Mg2SeTe (P3m1), +6.75% shear strain between [0001] and [1-100] / PET-MAD-S 1.6 (machine-learned potential) / energy relative to the unstrained structure: 5.014 meV per atom / σ_shear: 0.816 GPa
Ga2Al2AsSb3 (P3m1), +1% biaxial strain in the (11-20) plane / hybrid DFT (HSE06) / energy relative to the unstrained structure: 2.131 meV per atom / mean biaxial stress (tension positive): 1.220 GPa
AsTe2 (C2/m), +4.5% shear strain between [001] and [010] / vdW-DF3-opt1 / energy relative to the unstrained structure: 1.734 meV per atom / σ_shear: 0.545 GPa
Ge2Si (Imm2), -1.5% uniaxial strain along [001] / Tersoff (force field) / energy relative to the unstrained structure: 1.691 meV per atom / uniaxial stress (tension positive): -1.652 GPa
scheelite-type YVO4 (I41/a), -1% uniaxial strain along [001] / DFT-PBEsol / energy relative to the unstrained structure: 0.607 meV per atom / uniaxial stress (tension positive): -1.677 GPa
rock-salt zinc oxide (Fm-3m), +3.6% shear strain between [110] and [001] / DFT (r2SCAN) / energy relative to the unstrained structure: 3.612 meV per atom / σ_shear: 3.313 GPa
BaAgGa3 (I4mm), +1.6% biaxial strain in the (001) plane / hybrid DFT (HSE06) (remark: doubtful) / energy relative to the unstrained structure: 2.166 meV per atom
Ir (iridium), +0.8% uniaxial strain along [110] / GFN1-xTB (tight binding) / energy relative to the unstrained structure: 1.091 meV per atom / uniaxial stress (tension positive): 2.214 GPa
TiSi2-type RuAl2, -1.5% uniaxial strain along [010] / DFT-PBEsol / energy relative to the unstrained structure: 3.188 meV per atom / uniaxial stress (tension positive): -4.948 GPa
SrPb5Te6 (C2/m), +4.5% biaxial strain in the (010) plane, other dimensions held / r2SCAN+rVV10 / energy relative to the unstrained structure: 39.68 meV per atom / mean biaxial stress (tension positive): 3.643 GPa
Ba4PBiO (I4mm), +1.5% shear strain between [100] and [001] / SevenNet-l3i5+D3(BJ) (machine-learned potential) / energy relative to the unstrained structure: -1.201 meV per atom / σ_shear: -0.092 GPa
CdI2-type nickel dioxide, +1.5% shear strain between [11-20] and [0001] / MACE-MPA-0+D3(BJ) (machine-learned potential) (remark: doubtful: it relaxed to a cell whose proportions differ from the given one's by over 8%) / energy relative to the unstrained structure: 0.405 meV per atom / σ_shear: 0.771 GPa
Na2GeN2 (I4/mmm), -0.75% biaxial strain in the (100) plane / CHGNet 0.3.0 (machine-learned potential) / energy relative to the unstrained structure: 0.511 meV per atom / mean biaxial stress (tension positive): -0.752 GPa
Al2B3N5 (R3m), -2.25% biaxial strain in the (0001) plane, other dimensions held / PET-MAD-S 1.6 (machine-learned potential) / energy relative to the unstrained structure: 17.94 meV per atom / mean biaxial stress (tension positive): -17.53 GPa
cubic strontium chloride, -2.4% biaxial strain in the (111) plane / DFT (r2SCAN) / energy relative to the unstrained structure: 4.986 meV per atom / mean biaxial stress (tension positive): -1.076 GPa
CdGaAsS (R3m), +2% biaxial strain in the (0001) plane / DFT-PBEsol / energy relative to the unstrained structure: 6.078 meV per atom / mean biaxial stress (tension positive): 2.393 GPa
B2AsSb (P-4m2), +3% shear strain between [100] and [001] / PET-OMat-S (machine-learned potential) / energy relative to the unstrained structure: 5.085 meV per atom / σ_shear: 3.280 GPa
Mg2AsP7 (P1), +1% biaxial strain in the (001) plane / r2SCAN+D3(BJ) / energy relative to the unstrained structure: 1.486 meV per atom / mean biaxial stress (tension positive): 1.189 GPa
Ge4RuP4 (P1), +1.5% biaxial strain in the (001) plane / vdW-DF3-opt2 / energy relative to the unstrained structure: 5.169 meV per atom / mean biaxial stress (tension positive): 3.019 GPa
MgY3N (Pm-3m), -3% biaxial strain in the (001) plane / DFT (r2SCAN) / energy relative to the unstrained structure: 21.76 meV per atom / mean biaxial stress (tension positive): -5.322 GPa
LaAgOSe (P4/nmm), +2% uniaxial strain along [001], other dimensions held / MACE-MPA-0 (machine-learned potential) / energy relative to the unstrained structure: 1.978 meV per atom / uniaxial stress (tension positive): 1.563 GPa
WMo2Se2Te4 (P3m1), +2% biaxial strain in the (0001) plane / r2SCAN+rVV10+SOC / energy relative to the unstrained structure: 10.32 meV per atom / mean biaxial stress (tension positive): 3.255 GPa
Zr2SiGeO8 (I-4m2), +2% biaxial strain in the (110) plane / DFT (r2SCAN) / energy relative to the unstrained structure: 8.628 meV per atom / mean biaxial stress (tension positive): 5.991 GPa
In3AlP3Sb (Pmm2), +3% biaxial strain in the (100) plane / vdW-DF2 / energy relative to the unstrained structure: 15.10 meV per atom / mean biaxial stress (tension positive): 2.665 GPa
GeSi7 (P3m1), -1.5% biaxial strain in the (10-10) plane / DFT (LDA) / energy relative to the unstrained structure: 6.106 meV per atom / mean biaxial stress (tension positive): -3.210 GPa
Cu3PSe4 (P-43m), -1% biaxial strain in the (001) plane / hybrid DFT (HSE06) / energy relative to the unstrained structure: 0.982 meV per atom / mean biaxial stress (tension positive): -0.758 GPa
Rb2SrCd2S4 (C2/m), -2% biaxial strain in the (001) plane / PET-OMAD-S (machine-learned potential) / energy relative to the unstrained structure: 4.615 meV per atom / mean biaxial stress (tension positive): -1.368 GPa
PtNi5 (P-6m2), -0.75% biaxial strain in the (0001) plane / HSEsol (remark: doubtful) / energy relative to the unstrained structure: 64.03 meV per atom / mean biaxial stress (tension positive): 0.716 GPa
In3Al3NP5 (P3m1), +1% uniaxial strain along [1-100] / DFT (LDA) / energy relative to the unstrained structure: 0.617 meV per atom / uniaxial stress (tension positive): 1.042 GPa
PdSiS3 (C2/m), -2.25% uniaxial strain along [010], other dimensions held / rVV10 / energy relative to the unstrained structure: 4.911 meV per atom / uniaxial stress (tension positive): -3.347 GPa
SiO2 (silica) (Ibam), -1.2% uniaxial strain along [100] / DFT (r2SCAN) / energy relative to the unstrained structure: 0.319 meV per atom / uniaxial stress (tension positive): -0.693 GPa
Ga3AlP4 (R3m), -0.8% uniaxial strain along [0001] / PET-MAD-S 1.6 (machine-learned potential) / energy relative to the unstrained structure: 0.563 meV per atom / uniaxial stress (tension positive): -1.166 GPa